With rev-vdW-DF2, we obtain for dissociation of adsorbed PH₂ into PH* and H* on Si-terminated Mo₅Si₃(110) (remark: the barrier may be too low, as DFT didn't follow the whole path) a transition-state P–H bond length for the bond being broken of 1.99 Å, an abs(ν_imag) at the TS, rigid slab of 547 1/cm, a net Bader charge of the adsorbate at the transition state of -0.57 e and a zero-point energy contribution to the forward activation barrier of -0.12 eV.